Computed values

With r²SCAN+rVV10, we obtain for Nb_2 on hydroxylated α-Al₂O₃(0001) (15.3 bridging OH nm⁻²) (lowest form found, unreacted with the surface) (remark: this method missed its lab check; may include a change of the surface itself; rests on an intact structure that is metastable against reacting with the surface) a binding energy per atom against isolated adatoms (positive if bound) of 1.35 eV, an energy to detach one atom as an isolated adatom of 2.69 eV, an energy per atom relative to the bulk metal of 3.95 eV and a binding energy per atom against free atoms (positive if bound) of 2.81 eV.
With DFT (PBEsol), we obtain for Pt_4 cluster supported on a MoSe₂ monolayer (lowest form found, unreacted with the surface) (remark: the same calculation in r2SCAN+rVV10 missed its lab check) a binding energy per atom against isolated adatoms (positive if bound) of 0.73 eV, an energy to detach one atom as an isolated adatom of 1.47 eV, an energy per atom relative to the bulk metal of 2.25 eV and an energy to split into adsorbed clusters of 2 and 2 atoms of 2.76 eV.